DFT results

According to r2SCAN+U, MgNi(BO3)2 (R-3, No. 148) has a bulk modulus of 162 GPa. At the AMSET (on r2SCAN's bands) level, HfTe2O8 (P2_1, No. 4) (wavelength: 266, thickness: 1200, diameter: 40, bias: 3, gap: HSE06, bands: semilocal) shows a mobility of electrons in the photodiode of 58.4 cm²/(V s) and a mobility of holes in the photodiode of 4.2 cm²/(V s). At the HSEsol level, YTa2O5N (Pc) shows a calculated band gap of 4.30 eV. According to HSE06, LiZnGaGeP2S2 (P-42_1m, No. 113) has a volume of 20.1 Å³ per atom. According to r2SCAN+rVV10, chalcopyrite Ga0.5Al0.5N (102) has a surface energy of 2.50 J/m². According to PBEsol, Tc2OsC (P-6m2, No. 187) has a volume of 11.8 Å³ per atom. According to r2SCAN, for the best-conducting or the mean polarisation, Ti3TaO8 (P-4m2, No. 115) has an energy of the lowest plasmon for the best-conducting or the mean polarisation of 1.35 eV. According to HSE06, ordered Cd0.5Zn0.5As2 (P2_1/c, No. 14) has a calculated band gap of 0.51 eV. At the G₀W₀@r2SCAN level, Ta2NbB2 (Cmmm, No. 65) shows a lifetime of electrons at 2 eV by G0W0 of 10.5 fs, an inelastic mean free path of electrons at 2 eV by G0W0 of 7.8 nm, an inelastic mean free path of electrons at 5 eV by G0W0 of 1.2 nm, a lifetime of holes at 2 eV by G0W0 of 5.6 fs and an inelastic mean free path of holes at 2 eV by G0W0 of 1.8 nm. At the r²SCAN level, γ-TiCu (101) (P4/nmm, No. 129) shows a surface energy of 2.30 J/m². According to r2SCAN+rVV10, Y4Sb3Te5 (P-4m2, No. 115) has a volume of 28.2 Å³ per atom. At the AMSET (on r2SCAN's bands) level, ZrW2O8 (C2/m, No. 12) (wavelength: 193, thickness: 1200, diameter: 40, bias: 3, gap: HSE06, bands: semilocal) shows a mobility of electrons in the photodiode of 14.0 cm²/(V s) and a mobility of holes in the photodiode of 3.2 cm²/(V s).